[r²SCAN molecular dynamics] initially clean amorphous HfO2 in which O is replaced by 2 F, 7.5 per square nanometre, recoil ejection of HfF from the surface, simulated at 0 K in a 1.19 nm² cell, one trajectory: HfF (1 Hf-O and 5 Hf-F bonds to the surface, Hf 2.21 Å below the highest atom) kicked as a whole along the outward normal with 15.19 eV (remark: may be off, as the trajectory didn't conserve energy well; a learned potential made the glass): angle of its flight from the normal (as the HfF5 comes clear) = 9 degrees, kinetic energy of its lateral motion (as the HfF5 comes clear) = 0.12 eV, kinetic energy of its rotation and vibration (as the HfF5 comes clear) = 0.67 eV, kinetic energy of the slab (as the HfF5 comes clear) = 1.62 eV, largest displacement in the slab (as the HfF5 comes clear) = 1.25 Å
[r²SCAN molecular dynamics] one-layer MoS2 with 2.9 S atoms per nm² replaced by F, recoil ejection of MoF from the surface, collective outward surface-normal recoil of 11.29 eV on MoF with its co-shared ligands, 3 Mo-S, 2 Mo-F and 1 F-Mo substrate bonds, Mo 1.51 Å below the highest atom, 1.40 nm² cell, 0 K, one trajectory: angle of its flight from the normal (as the MoF2 comes clear) = 2 degrees, kinetic energy of its lateral motion (as the MoF2 comes clear) = 0.00 eV, kinetic energy of its rotation and vibration (as the MoF2 comes clear) = 0.72 eV, kinetic energy of the slab (as the MoF2 comes clear) = 2.61 eV, largest displacement in the slab (as the MoF2 comes clear) = 3.25 Å